{"formula": "ScAlN2", "sg": "P-4m2", "xc": "PET-OMat-S (machine-learned potential)", "mixing enthalpy with respect to F-43m AlN and F-43m ScN [meV atom⁻¹]": 103.5}